Calculated properties

Compound; Symmetry; Case; Theory; Remark; Result
NaUO2(BO3); Pbcm, no. 57; (100) facet, terminated by Na over O; DFT (r2SCAN); -; "occupied surface-state energy relative to the VBM 0.16 eV; average surface stress (f_xx + f_yy)/2 (positive in tension) 0.0 N/m"
Ti3Al0.25Si0.75C2; P63/mmc, no. 194; random mixed crystal; DFT (r2SCAN); -; volume per atom 12.2 Å³ per atom
SrTaF7; P21/m; Ti on Ta's site, in the growth that favours it most; r2SCAN with HSE06 band edges; -; "defect formation energy of the +1 charge state for E_F at the valence band edge 0.98 eV; defect formation energy of the 0 charge state for E_F at the valence band edge 1.74 eV; defect formation energy of the -1 charge state for E_F at the valence band edge 3.89 eV; defect formation energy of the -2 charge state for E_F at the valence band edge 11.41 eV"
BaAu2SnS4; C2221, no. 20; N dopant on a S site, 8c site at fractional coordinates (0.22, 0.32, 0.01), growth optimized for forming this defect; r2SCAN+rVV10 with HSE06 band edges; further charges may be stable; "defect formation energy of the 0 charge state for E_F at the valence band edge 3.93 eV; defect formation energy of the -1 charge state for E_F at the valence band edge 4.18 eV"
Sr3MgTa2O9; P-3m1, no. 164; (0001) facet, terminated by a half layer of Mg over SrO3, from the bulk band edges; DFT (r2SCAN); -; EA 0.42 eV
AgScP2Se6; P-31c, no. 163; H at an interstitial site; r2SCAN+rVV10 with HSE06 band edges; -; "(+/-) charge transition level above the VBM 1.01 eV; (+/-) charge transition level below the CBM 1.38 eV"
Al0.75Mn0.25B2; P6/mmm, no. 191; random mixed crystal; DFT (r2SCAN); -; mean absolute spin magnetic moment within Mn atomic spheres 3.22 μ_B
TlGa2PaCl8; P2/m, no. 10; -; r2SCAN+rVV10; -; "layer exfoliation energy 9.9 meV/Å²; energy of exfoliation 59 meV/atom; exfoliation energy without layer relaxation 11.9 meV/Å²"